First-principles data

We ran DFT (PBEsol) on Al4P3As [No. 160] (remark: without LO-TO splitting) and found that its top optical phonon is 454 cm⁻¹.
We ran PET-OMAD-S (machine-learned potential) on In4P3As [No. 121] (remark: without LO-TO splitting) and found that its top optical phonon is 327 cm⁻¹.